PET-OMAD-S+D3(BJ) (machine-learned potential) run on KLi2Sb (space group Pmmn) finished: bulk modulus B = 21 GPa
DFT-LDA run on SrMgIrGa (space group R3m), on the lattice of SrMgNiGa (remark: doubtful) finished: mean Fermi speed = 4.748 10⁵ m/s
PET-MAD-S 1.6 (machine-learned potential) run on Ti₃C₂ (space group C2/m, monoclinic) finished: E_f = -0.95 eV per atom
PET-OMAD-S (machine-learned potential) run on ZrTaSi (space group I4/mmm, tetragonal) finished: average volume per atom = 17.8 Å3/atom
DFT (PBEsol) run on MgVO₂ (space group C2/m, monoclinic), +1% [100] uniaxial strain finished: total magnetic moment per atom = 0.00 μ_B/atom
vdW-DF-cx run on Rb₂NaMgF₆ (space group Fm3̄m, cubic) finished: polycrystalline P-wave velocity = 4.388 km/s, speed of sound (shear waves, polycrystal) = 2.498 km/s, θD from the mean sound velocity = 329.3 K
DFT (PBEsol) run on ScZrSnN (space group P6₃mc, hexagonal) (remark: without LO-TO splitting) finished: top zone-centre optical mode = 509 cm-1
DFT (PBEsol) run on K₅Li₃O₄ (space group P4̄3m, cubic) finished: CBM effective mass = 0.44 m₀
r2SCAN meta-GGA run on LiNiBr₄ (space group I4̄, tetragonal) (remark: not the ground state) finished: E_f = -0.92 eV per atom
HLE16 run on BeZnTe2 (space group I-42d) finished: direction-averaged hole mass mh (harmonic mean) = 0.352 m₀
HSE06 hybrid DFT run on Li₄CuBr₅ (space group R3m, rhombohedral) finished: calculated minimum direct band gap = 3.374 eV
r2SCAN meta-GGA run on TaNbP₂ (space group Pmm2, orthorhombic) finished: average volume per atom = 15.8 Å3/atom
DFT (PBEsol) run on In3Al3PAs5 (space group P3m1) finished: direction-averaged hole mass mh (harmonic mean) = 0.156 m₀, Hill-averaged shear modulus GH = 32.22 GPa, VRH-averaged elastic modulus E = 82.98 GPa, elastic stiffness coefficient c11 = 111.5 GPa, elastic stiffness coefficient c12 = 46.89 GPa
optB88-vdW run on LaMo2C2 (space group I4/mmm) finished: electronic density of states near the Fermi level (within about 0.4 eV) = 0.518 states/eV per atom
PET-OMat-S (machine-learned potential) run on Sc6Ir3NiPd2 (space group Cmmm) finished: Hill-averaged shear modulus GH = 52.29 GPa, VRH-averaged elastic modulus E = 138.0 GPa, largest normal-mode wavenumber at the simulation cell's Brillouin-zone center = 300.3 cm-1, E_mix (ref. Sc₂IrPd and Sc₂IrNi, both P4/mmm) = 7.516 meV atom⁻¹, isotropic Poisson ratio (VRH) = 0.320, polycrystalline P-wave velocity = 4.681 km/s
DFT (PBEsol) run on CdIn2SiN4 (space group I-42m) finished: direction-averaged hole mass mh (harmonic mean) = 0.954 m₀, Hill-averaged shear modulus GH = 68.05 GPa, VRH-averaged elastic modulus E = 178.5 GPa, elastic stiffness coefficient c11 = 226.1 GPa, elastic stiffness coefficient c12 = 124.8 GPa
HSE06 hybrid DFT run on Zr₃NbSi₄ (space group Pm, monoclinic) finished: average volume per atom = 16.9 Å3/atom
r²SCAN+rVV10 run on Hf₂Sn (space group Cmmm, orthorhombic) finished: E_f = -0.36 eV per atom
PET-OMAD-S (machine-learned potential) run on B2 CdO finished: energy relative to zinc blende = 309.2 meV atom⁻¹
HSE12 run on L12 VRh₃, +1.5% [111] uniaxial strain (remark: without LO-TO splitting) finished: top zone-centre optical mode = 261 cm-1
rVV10 run on Bi₂S₂Te (space group C2/m, monoclinic), +0.75% [100] uniaxial strain (remark: doubtful: it relaxed to a cell whose proportions differ from the given one's by over 8%; without LO-TO splitting) finished: top zone-centre optical mode = 224 cm-1
PET-OMAD-S (machine-learned potential) run on ZrWGe₂Si₂ (space group C2/m, monoclinic) finished: E_f = -0.31 eV per atom
HSE06 hybrid DFT run on zinc-blende SiGe (space group F-43m), +0.75% uniaxial strain along [110] finished: calculated band-gap energy = 1.07 eV [measured: Si0.5Ge0.5 (alloy, amorphous): optical gap 1.45 eV (film, hydrogenated a-Si,Ge:H, about 50 at.% Ge, glow discharge, Tauc plot)]
PBEsol+SOC run on NaIF₆ (space group R3̄, rhombohedral) finished: calculated minimum direct band gap = 3.814 eV
PET-OMat-S (machine-learned potential) run on MgPb₂ZnSe₄ (space group P4̄2m, tetragonal) finished: lowest zone-center optical phonon frequency (negative if imaginary) = 34.07 cm-1
LAK run on Ga3AlP4 (space group P-4m2), -0.75% biaxial strain in the (001) plane finished: E(ε) − E(0) = 1.355 meV atom⁻¹, average in-plane stress (tensile positive) = -1.025 GPa
PET-OMAD-S (machine-learned potential) run on ScAgS₂ (space group C2, monoclinic) finished: Hill-averaged shear modulus GH = 24.03 GPa, VRH-averaged elastic modulus E = 65.13 GPa, isotropic Poisson ratio (VRH) = 0.355, polycrystalline P-wave velocity = 4.744 km/s, speed of sound (shear waves, polycrystal) = 2.247 km/s, θD from the mean sound velocity = 282.5 K
GAM run on CsNaSe (space group P4/nmm, tetragonal), in the RbNaSe lattice finished: total (electronic + ionic) dielectric constant = 8.3
DFT (PBEsol) run on CsMgBeF₅ (space group P1, triclinic) finished: lowest zone-center optical phonon frequency (negative if imaginary) = 35.42 cm-1, orientationally averaged electronic relative permittivity εr,∞ = 1.888, n∞ (orientational average) = 1.374
WC run on HfCuIn (space group P6₃mc, hexagonal) finished: electronic density of states near the Fermi level (within about 0.2 eV) = 0.261 states/eV per atom
r2SCAN meta-GGA run on Cr2IrAu5 (space group I4/mmm) finished: density = 16.29 g/cc, average distance from each atom to its closest neighbor = 2.844 Å, a-axis length = 5.688 Å, unit cell dimension c = 8.071 Å, average distance between Ir and its 12 nearest neighbours = 2.847 Å, average distance between Au and its 12 nearest neighbours = 2.847 Å
HSE06 hybrid DFT run on Zn7Se4S2Te (space group Cm), +5.4% shear strain between [001] and [010] finished: calculated minimum direct band gap = 1.833 eV, E(ε) − E(0) = 8.407 meV atom⁻¹, τ = 2.172 GPa